Calculated properties

With optB86b-vdW, we obtain for TlGaF6 [R-3] a net magnetization of 0.00 μB/atom. With DFT-r2SCAN, we obtain for ScNi$_{2}$Ga [Fm-3m] a net magnetization of 0.00 μB/atom. With r2SCAN+rVV10, we obtain for CuBr [P6$_{3}$/mmc] a net magnetization of 0.00 μB/atom. With HSE06+D3, we obtain for α-ZrNCl [Pmmn] a net magnetization of 0.00 μB/atom. Calculations on SrLuPd$_{2}$ [Fm-3m] with DFT-r2SCAN yield a net magnetization of 0.00 μB/atom. Calculations on MgPt$_{7}$Ag [P312] with DFT-PBE yield a net magnetization of 0.00 μB/atom. Calculations on Lu2O2(SO4) [C2/c] with DFT-r2SCAN yield a net magnetization of 0.00 μB/atom. With DFT-PBE, we obtain for NaLiH$_{2}$ [R-3m] a net magnetization of 0.00 μB/atom. Calculations on Na$_{3}$MgSbTe [P4/nmm] with r2SCAN+rVV10 yield a net magnetization of 0.00 μB/atom. With optB86b-vdW, we obtain for antiperovskite La3InO [Pm-3m] a net magnetization of 0.00 μB/atom. Calculations on Pa$_{2}$NiIn$_{4}$Bi$_{2}$ [I4/mmm] with DFT-r2SCAN yield a net magnetization of 0.00 μB/atom. With DFT-r2SCAN, we obtain for BiSF [I4/m] a net magnetization of 0.00 μB/atom.